Calculated properties

With the study of adsorption in BEEF-vdW (on RPBE's structures), we obtain for the (0001) facet of Ti$_{4}$PdTe$_{8}$ (P$\bar{3}$m1) (slab: large) a standard deviation of the oxygen adsorption energy over the BEEF-vdW ensemble of 0.64 eV.